Computed values

With HSE06, we obtain for V_Ge in zincblende SiGe (an ordered alloy, charge -2, spin 1, about D2d symmetry, nucleus: Ge with 4 Si at 2.40 to 2.43 Å, 2.43 Å from the atom with the most spin, mean of 8 alike) (remark: a lower, rearranged state exists; the state is in doubt) a site spin magnetisation (Voronoi-cell integration) of 0.022 electrons, a N_s↑ − N_s↓ in the atom's PAW sphere of 0.001 electrons, a PAW-sphere p spin population of the atom of 0.008 electrons and a d-projected spin magnetization within the atom's PAW sphere of 0.002 electrons. Calculations on Ti on Si's site next to a vacancy of Si in 4H-SiC (space group P63mc) (4H polytype, charge -2, spin 1, on the hexagonal site of Si and the quasi-cubic site of Si, about Cs symmetry, nucleus: Ti with 4 C at 1.85 to 2.10 Å, part of the defect, 4.4 Å from the atom with the most spin) with HSE06 yield a site spin magnetisation (Voronoi-cell integration) of -0.006 electrons and a d-projected spin magnetization within the atom's PAW sphere of -0.007 electrons. Calculations on Fe_Si in Si (charge -1, spin 5/2, about Td symmetry, nucleus: Si with 3 Si at 2.34 Å and 1 Fe at 2.39 Å, 2.39 Å from the atom with the most spin, mean of 4 alike) with DD-PBE0 on HSE06 geometries yield a site spin magnetisation (Voronoi-cell integration) of 0.142 electrons. Calculations on the (Cu_i–Al_Si) defect complex in alpha-quartz SiO2 (space group P3221, No. 154) (charge -1, spin 1/2, about C2 symmetry, nucleus: Si with 4 O at 1.65 to 1.72 Å and 1 Cu at 2.30 Å, 2.3 Å from the atom with the most spin) with DD-PBE0 on HSE06 geometries (remark: this charge is never the stable one) yield a site spin magnetisation (Voronoi-cell integration) of 0.251 electrons.